Within r2SCAN+rVV10 with HSE06 band edges, F-43m GaSb(110) on I-42d CuAlTe2(110) is found to have a valence band offset (GaSb relative to CuAlTe2) of 0.76 eV.
F-43m CuBr(110) on I-42d MgSiAs2(110) was studied in r2SCAN+rVV10 (remark: this method missed its lab check), where its valence band offset (CuBr relative to MgSiAs2) equals 1.02 eV and its conduction band offset (CuBr relative to MgSiAs2) equals 0.44 eV.